First-principles data

formula, system, theory, clamped-ion piezoelectric constant e33 [C m⁻²], ion-relaxation contribution to e33 [C m⁻²], clamped-ion elastic stiffness constant c33 [GPa]
polar orthorhombic Hf0.5Zr0.5O2 (space group 29) with a cation-site Ce fraction of 6.25%, "biaxially strained (-3%) (111) film, one Hf15Zr15Ce2O64 special quasi-random supercell, monodomain state, direction 1 the long axis and direction 3 the polar axis, with P measured from fluorite", r²SCAN+rVV10, 0.66, -3.08, 468
polar orthorhombic (Pca21) ZrO2 with Ce on 18.8% of the cation sites, "stress-free, one quasi-random Zr26Ce6O64 cell, single domain, axis 1 the long one and 3 along the polarization as counted from fluorite", r²SCAN+rVV10, 0.61, -2.25, 411